First-principles data

Within optB88-vdW//r2SCAN+rVV10, (cyclopentadienyl)tris(dimethylamido)hafnium adsorbed on a full inhibitor layer of butyltrihydroxysilane (bound by Si(nBu)(OH)3 → SiC4H11O3* + ½ H2; 5.1 per nm²) on bare ruthenium(0001) (1.57 nm² of surface per supercell) (remark: not checked against measurements) is found to have a molecular adsorption energy (negative if bound) of -0.95 eV.

Tetrakis(dimethylamido)hafnium adsorbed on a full inhibitor layer of butanethiol (bound by BuSH → C4H9S* + ½ H2; 5.0 per nm²), less one molecule per cell, on Mo(110), with half a layer of O in threefold hollows (2×1) (1.82 nm² cell) was studied in optB88-vdW//r2SCAN+rVV10 (remark: not checked against measurements; the reference layer relaxed to a lower form), where its molecular adsorption energy (negative if bound) equals -0.94 eV.

MoCl5 adsorbed on a full inhibitor layer of 2,2,6,6-tetramethyl-3,5-heptanedione (enol) (bound by Hthd → C11H19O2* + ½ H2; 1.7 per nm²), less one molecule per cell, on TiN(100) (clean surface) (1.78 nm² of surface per supercell) was studied in rev-vdW-DF2//r2SCAN+rVV10 (remark: not checked against measurements; its electronic state is in doubt), where its molecular adsorption energy (negative if bound) equals -5.81 eV.

Bis(cyclopentadienyl)ruthenium adsorbed on α-cristobalite SiO₂(101) surface with 4.9 Cl atoms per nm² (1.63 nm² of surface per supercell) was studied in ωB97M-V//r2SCAN+rVV10 (remark: not checked against measurements), where its molecular adsorption energy (negative if bound) equals -0.58 eV.

Diethylzinc adsorbed on a full inhibitor layer of aniline (bound by aniline + OH* → C6H6N* + H2O; 4.2 per nm²) on amorphous HfO₂ with 6.7×10¹⁴ OH/cm² (1.19 nm² of surface per supercell) was studied in optB88-vdW//r2SCAN+rVV10 (remark: not checked against measurements; one patch of a glass that a learned potential made), where its molecular adsorption energy (negative if bound) equals -0.68 eV.

Bis(acetylacetonato)dioxomolybdenum adsorbed on a full inhibitor layer of (dimethylamino)trimethylsilane (bound by SiMe3(NMe2) → SiC5H14N* + ½ H2; 2.0 per nm²) on bare tungsten(110) (1.48 nm² of surface per supercell) was studied in r2SCAN+rVV10 (remark: not checked against measurements; the inhibitors move aside, over an unknown barrier), where its molecular adsorption energy (negative if bound) equals -2.66 eV.

Dicarbonyl(cyclopentadienyl)cobalt adsorbed on a full inhibitor layer of butanethiol (bound by BuSH → C4H9S* + ½ H2; 6.1 per nm²) on bare cobalt(0001) (1.47 nm² of surface per supercell) was studied in r2SCAN+rVV10 (remark: not checked against measurements), where its molecular adsorption energy (negative if bound) equals -0.36 eV.

H2O adsorbed on a full inhibitor layer of diethyl sulfide (bound by Et2S → C4H9S* + ½ H2; 2.7 per nm²) on bare copper(111) (1.48 nm² of surface per supercell) was studied in optB88-vdW//r2SCAN+rVV10 (remark: r2SCAN+rVV10 missed its lab check on layers' densities and losses), where its molecular adsorption energy (negative if bound) equals -0.40 eV.